Computed values

r2SCAN on r2SCAN+rVV10 geometries run on clean Ir(111) surface, surface Ir atom (bonded to 9 Ir; level with the surface's top heavy atom; one of 16 alike) finished: Bader effective charge of iridium in the ground state = -0.07 e, QTAIM charge of Ir in the presence of the core hole, including the hole's charge = -0.22 e